Simulation summary

RuCu4Al5 (Cm), neutral Cu-on-Al antisite (next to 5 Cu and 1 Ru), 30-atom cell, from the pure elements
functional: HSE06
remark: doubtful: it includes the strain energy of another functional's geometry
E_f: 0.9 eV

Ni5O8 (No. 12), (100) slab, 4.5 Å film
functional: PBEsol+SOC
remark: not the ground state; doubtful: it includes the strain energy of another functional's geometry
surface energy per unit area: 0.6 J m-2

TlAsS2 (No. 2)
functional: r2SCAN+rVV10
average electron effective mass: 0.33 m_e

ZnRu5Nb4 (No. 123), (110) slab, 8.9 Å film
functional: r²SCAN
remark: doubtful
DOS near EF (about ±0.2 eV): 0.582 states/eV per atom

ordered Ga0.7Al0.3 (No. 2), Sn replacing Ga (Sn_{Ga}) (site 4 of 4), 1 in 28
functional: PBEsol
remark: doubtful: the cells may differ in a second way, such as a distortion that only some of them made, so their differences needn't come from the stated change
DOS near EF (about ±0.4 eV): 0.366 states/eV per atom

Mn2Sr2BaSi4O14 (No. 5), neutral Mn vacancy (V_{Mn}) (10-fold site), 46-atom cell, from the pure elements
functional: mBEEF
remark: doubtful: it includes the strain energy of another functional's geometry
E_f: 6.3 eV

HgSb2 (No. 141), (110) slab, 8.2 Å film
functional: HSE06
CBM depth below vacuum: 3.7 eV

SnGe2Se2Te (No. 36), (010) slab, 9.1 Å film
functional: vdW-DF2
remark: doubtful: it includes the strain energy of another functional's geometry
surface energy per unit area: 0.2 J m-2

SrTe2 (No. 140), (100) slab, 13.8 Å film
functional: N12-SX
ionization potential (IP): 4.8 eV

RhSm (No. 221)
functional: BEEF-vdW
remark: doubtful: it includes the strain energy of another functional's geometry
formation energy: -0.4 eV/atom

PbMg2Se2Te (No. 36)
functional: EV93
hole eff. mass (directional harmonic avg.): 1.418 m_e

Al5NP3As (No. 44), (010) slab, 7.5 Å film
functional: TASK
calculated energy gap: 1.8 eV

CaSrSb (No. 139)
functional: B1WC
calculated widest DOS gap near the Fermi level EF: 0.884 eV
calculated energy separation between the highest filled and lowest empty states: 0.884 eV

Fe2ScCP (No. 63)
functional: PBEsol+DMFT
largest lasting magnetic moment of any d shell in the paramagnetic regime: 0.172 μB
max. instantaneous d moment: 1.687 μB

Pt3La3P2 (No. 63), (001) slab, 7.7 Å film
functional: r²SCAN
DOS near EF (about ±0.2 eV): 0.603 states/eV per atom

InCd2SbO6 (No. 146), neutral interstitial O (O_{i}), 30-atom cell, from the pure elements
functional: r²SCAN
E_f: 1.8 eV

Al3In2P3As2 (No. 8)
functional: DD-r2SCANH
calculated widest DOS gap near the Fermi level EF: 2.224 eV
calculated energy separation between the highest filled and lowest empty states: 2.224 eV

rhombohedral perovskite NbKO3
functional: DD-r2SCANH
calculated widest DOS gap near the Fermi level EF: 4.388 eV
calculated energy separation between the highest filled and lowest empty states: 4.388 eV

CaCu2Si (R-3m), (10-10) surface, 3.5 Å film
functional: HSE06
remark: doubtful: it includes the strain energy of another functional's geometry
surface energy per unit area: 1.2 J m-2

V2HfB6 (No. 191)
functional: r²SCAN
unit cell dimension a: 5.264 Å
c: 3.205 Å
ρ_calc: 7.454 g/cm3
average nearest-neighbour interatomic distance: 1.923 Å
shortest nearest-neighbor distance: 1.697 Å

TaAsTe (No. 71), (001) slab, 12.9 Å film
functional: r²SCAN
average nearest-neighbour interatomic distance: 2.763 Å
vertical distance between the film's topmost and bottommost nuclei: 11.88 Å
shortest nearest-neighbor distance: 2.640 Å

ordered ScSe0.8S0.2 (No. 87), (100) slab, 8.5 Å film
functional: HSE06
DOS near EF (about ±0.2 eV): 0.508 states/eV per atom

V2S (P4/nmm)
functional: r2SCAN+D3(BJ)
volume: 14 Å3/atom

MgKRbH4 (No. 107), (100) slab, 4.1 Å film
functional: PBEsol
surface energy per unit area: 0.3 J m-2